Calculated properties

r²SCAN+rVV10 run on WC-type zirconium monotelluride finished: interfacial adhesion work W_adh with α-alumina (0001) (DFT, r²SCAN+rVV10) = 2.13 J/m², wetting ratio Wa/Wc on α-Al₂O₃(0001) from r2SCAN with rVV10 dispersion = 0.71
r2SCAN meta-GGA run on orthorhombic Zr3Te [Amm2] finished: E_f = -0.38 eV per atom
r²SCAN+rVV10 run on SrF2(111)/Cu2ZnSiS4(010) finished: W_sep = 0.308 J/m², shortest nearest-neighbor distance across the interface = 2.12 Å, interface dipole = -0.261 eV
r²SCAN+rVV10 run on HfRu(100)/BaSnO3(100), lattice match 2 finished: shortest nearest-neighbor distance across the interface = 2.00 Å, interface dipole = 1.28 eV